Fe₂NbBr₈ (C2/m, #12) was studied in hybrid DFT (HSE06), where its computed band gap equals 1.51 eV.